Computed values

compound  space group  system  functional  remark  result
bare MgO(100)  -  C atom (bonded to 3 H and C; one of 3 alike) of intact adsorbed GaEt3, coverage 0.71 per nm²  r2SCAN+rVV10  -  bond length C-H 1.09 Å; bond length C-C 1.54 Å; height above the adsorbate-free surface's top heavy atom 4.3 Å
CF2CCHC(CF2)OH adsorbed on Al/Cu-terminated θ-CuAl2(101)  -  -  optB88-vdW//rev-vdW-DF2  the same calculation in rev-vdW-DF2 missed its lab check  adsorption energy (negative if bound) -2.44 eV; formation energy (against H2O(g), CH4(g), HF(g) and H2(g)) 8.71 eV
IrF6* → IrF5* + F* step on IrSi(011) with Si termination, axes b < a < c, and 7.6 I per nm² preadsorbed  -  cell cross-section 1.57 nm^2  rev-vdW-DF2  this method missed its lab check on clean surfaces' barriers; the layer rearranges into a higher form than its reference, and a lower one may exist  activation barrier from the adsorbed reactant 0.21 eV
α-Ga2O3:H (R-3c) with H_O on 2.08% of O sites, 1.3×10²¹ cm⁻³  -  neutral dopants on a regular lattice, r2SCAN cell of the dopant-free crystal, SOC off  HSE06 on r2SCAN geometries  this method missed its lab check  theoretical change in the band gap (undoped host with as many electrons in jellium) -0.138 eV; optical effective mass (undoped host with as many electrons in jellium) 0.411 m_e; unscreened plasma energy (undoped host with as many electrons in jellium) 2.08 eV
Nb2N  P-31m, No. 162  In diffusing by the vacancy mechanism, occupying the Nb lattice site, associated with a missing Nb atom  DFT (r2SCAN)  not checked against measurements; activation energies built on it missed their lab check  migration barrier (within the (001) plane) 3.33 eV; upper bound on the migration barrier (in all three dimensions) 3.81 eV; top of the highest hop in which the guest moves (above the lowest guest-vacancy pair) 0.92 eV
amorphous indium gallium oxide with an atomic In:Ga ratio of 3:1  -  O atom (bonded to 1 In and 2 Ga at 1.85 to 2.19 Å), pristine, quenched model 6  DFT (r2SCAN)  such values missed their lab check; a learned potential made the glass  quadrupole coupling C_Q of ¹⁷O 6.42 MHz; field-gradient asymmetry η 0.31
zinc-blende Si0.5Ge0.5  F-43m, No. 216  Si-site Ag, an ordered alloy, charge -2, spin 1/2, about C1 symmetry, nucleus: Ge with 3 Si at 2.36 to 2.40 Å and 1 Ag at 2.46 Å, 3.93 Å from the atom with the most spin  r2SCAN on HSE06 geometries  -  net spin on the atom (in its Voronoi cell) 0.091 electrons
N substituting for O, with H added, near the a-Al2O3/a-InGaZnO4 interface  -  2.7 Å into the a-InGaZnO4 from interface 2  DFT (r2SCAN)  one site in one model; the defect moves or rebonds away from this site; an unsure charge correction; the passivant doesn't stay bonded at the defect; includes a wider rearrangement of the stack; its depth differs with its charge; not checked against measurements  passivation reaction energy (negative if exothermic) exchanging atoms with H2 molecules (Fermi level at mid-gap of amorphous InGaZnO4) -0.88 eV
InAs (111)B (clean, 2x2 reconstruction)  -  reaction PH3(g) → PH2* + H* (dissociative adsorption) at two atoms of one trimer (bare As and bare As), periodic surface cell, 1.92 nm²  HSE06-D3(BJ)//r2SCAN+rVV10  r2SCAN+rVV10 missed its lab check on barriers; other bonds change too  reverse barrier 0.67 eV
In-Ga-Zn oxide (amorphous, 1:1:2 metal atomic ratio)  -  Zn atom (neighbours O at 1.92, 1.95, 2.02 and 2.17 Å; nearest metal Ga at 2.75 Å; 2.46 Å from the defect) at interstitial H (charge +1; as a hydroxyl; nearest metals Zn at 2.5 Å, Zn at 2.5 Å, In at 2.7 Å, In at 2.7 Å and In at 2.7 Å)  LAK on r2SCAN geometries  such values missed their lab check; a learned potential made the glass; includes a lasting rearrangement of the glass  quadrupole coupling C_Q of ⁶⁷Zn 35.0 MHz; field-gradient asymmetry η 0.53
amorphous SiO2 with 4.1 F per nm²  -  C atom (bonded to 2 H, C and Si) of intact adsorbed (3-aminopropyl)triethoxysilane, coverage 0.69 per nm²  HSE06 ΔSCF on r2SCAN+rVV10 geometries  its lab check passed, but had no case like this; one small patch, and a learned potential made the glass; the surface is metastable, as it has a lower form  core-level C 1s binding energy (from the vacuum level of the adsorbate-free surface, calibrated to one measured line) 289.92 eV
β-Si3N4(0001) with 6.0 NH2 and 6.0 NH per nm²  -  etch step (*N)2(*NH)SiH + HCl(g) → (*N)2(*NH)SiCl + H2(g) (HCl replacing H), 1.50 nm² cell  transition-state theory on HSE06-D3(BJ)//r2SCAN+rVV10 with a CCSD(T) cluster correction  r2SCAN+rVV10 missed its lab check on barriers; a higher saddle may lie on the way; a proton is already shared or passed in the adsorbed state  log10 of the rate constant of crossing the barrier in s⁻¹ (from the adsorbed state, 25 °C) -20.1; log10 of the rate constant of crossing the barrier in s⁻¹ (from the adsorbed state, 250 °C) -5.6; log10 of the rate constant of crossing the barrier in s⁻¹ (from the adsorbed state, 600 °C) 2.1
O vacancy near the interface between monoclinic HfO2(001) and amorphous SiO2, HfO2 on top  -  0.6 Å into the amorphous SiO2 from interface 1, total charge +2, reaction: H in the O vacancy + H on a nearby anion → the vacancy + H2  r2SCAN + transition-state theory with a kT/h prefactor  one path at one site in one model; not checked against measurements  log10 of the zero-point-corrected forward rate per second (at 125 °C) 6.1; log10 of the zero-point-corrected forward rate per second (at 400 °C) 9.1; log10 of the zero-point-corrected reverse rate per second (at 125 °C) -5.5; log10 of the zero-point-corrected reverse rate per second (at 400 °C) 2.3
reaction Ta(CH3)3Cl2(g) + Si2H6(g) → Ta(SiH3)(CH3)2Cl2(g) + SiH3CH3(g)  -  -  PW6B95-D3(BJ) on a saddle from the learned potential OrbMol-v2  not checked against measurements; DFT didn't confirm this saddle  transition-state electronic energy relative to the separated reactants (singlet path) 109.7 kJ/mol
amorphous indium gallium oxide with an atomic In:Ga ratio of 1:5  -  Ga atom (bonded to 5 O; to 4 O without the defect; 2.76 Å from the defect) at an O vacancy (charge +2; the missing O was bonded to 3 Ga; nearest metals Ga at 1.9 Å, Ga at 2.2 Å, Ga at 2.8 Å, Ga at 3.0 Å and Ga at 3.3 Å)  HSE06 on r2SCAN geometries  such values missed their lab check; a learned potential made the glass; includes a lasting rearrangement of the glass  quadrupole coupling C_Q of ⁷¹Ga 28.3 MHz
near-interface C_Si–H complex in SiO2/Si(001) model 3  -  in the silicon, 3.6 Å away from interface 1  HISS  one site in one model; not checked against measurements  passivation reaction energy (negative if exothermic) exchanging atoms with H2 molecules (Fermi level at mid-gap of Si) -0.06 eV
homogeneous gas reaction Si(CH3)4 + H → Si(CH2)(CH3)3 + H2 (abstraction by H)  -  -  ωB97M-V//ωB97X-D3(BJ)  this method missed its lab check on activation energies  activation enthalpy at 298 K (from separated reactants, doublet path) 36.7 kJ/mol
interstitial O near the interfaces of the Si(110)/SiO2/HfO2 stack  -  0.4 Å into the Si from interface 1, the upper (110) face of Si against SiO2, bonded to 2 Si at charge 0, bonded to 2 Si at charge -2, Fermi level at the VBM of Si, against O2 molecules  DFT (r2SCAN)  one site in one model; its depth differs with its charge; not checked against measurements  formation energy (charge -2) -0.67 eV
oxidation of SiH2F-SiH3 (a cluster analogue of silicon) at its Si-Si linkage by H2O2 plus NH3 in aqueous media  -  multi-step oxidation pathway, 3 extra explicit waters, 1 mol L⁻¹ pre-associated etchant  ωB97M-V/SMD//B3LYP-D4  this method missed its lab check  Gibbs energy of the reactant complex relative to the separated reactants (25 °C) 20.4 kJ/mol; Gibbs energy of the first transition state relative to the separated reactants (Si-O forms and 2 H transfers, 25 °C) 31.0 kJ/mol; Gibbs energy of the intermediate relative to the separated reactants (adduct, 25 °C) -0.8 kJ/mol; Gibbs energy of the second transition state relative to the separated reactants (Si-O forms, Si-Si breaks, O-O breaks and H transfer, 25 °C) 32.5 kJ/mol; Gibbs energy of the product complex relative to the separated reactants (25 °C) -528.6 kJ/mol
reaction 2 Ni(iPr-amd)2(g) + SiHCl3(g) + 7 H2(g) → Ni2Si(s) + 4 CH3CH(CH3)NCHCH3(g) + 6 C2H4(g) + 3 HCl(g) + 4 NH3(g)  -  iPr-amd: N,N'-diisopropylacetamidinate  ωB97M(2) with measured sublimation enthalpies and rev-vdW-DF2's formation energy of the solid  the same calculation in ωB97M-V missed its lab check  reaction enthalpy at 298 K 3.02 eV
amorphous indium zinc oxide with an atomic In:Zn ratio of 1:3  -  Zn atom (bonded to 4 O at 1.88 to 2.04 Å), pristine, quenched model 6  HSE06 on r2SCAN geometries  such values missed their lab check; a learned potential made the glass  quadrupole coupling C_Q of ⁶⁷Zn 17.1 MHz
N substituting for O near the interface of Al2O3 on GaN(0001)  -  a-Al2O3/GaN(0001) Ga-face, interface 1, 4.7 Å into the a-Al2O3, site bonded to 3 Al  DFT (r2SCAN)  one site in one model; the same calculation in HSE06 missed its lab check  effective correlation energy U (charge 0) 1.09 eV
luzonite Ga0.75Al0.25As  P-43m, No. 215  interstitial P atom, alloy with ordered site occupancies  hybrid DFT (HSE06)  a lower state may be missing; a charge may not be stable; this method missed its lab check on levels  zero phonon line (hole capture at charge 0) 0.85 eV; relaxation energy (hole capture at charge 0) 0.87 eV; mean phonon energy (hole capture at charge 0) 12 meV; lower bound on the Huang Rhys factor (hole capture at charge 0) 74.2; classical barrier to nonradiative capture (hole capture at charge 0) 0.00 eV
molybdenum interstitial in amorphous Al2SiO5  -  q = +3, E_F = E_g/2 above the VBM, average of the lowest-energy sites of all cells  DFT (r2SCAN)  not checked against measurements; a learned potential made the glass  solution energy (against bulk Mo) 3.54 eV; solution energy (against a free Mo atom) -2.07 eV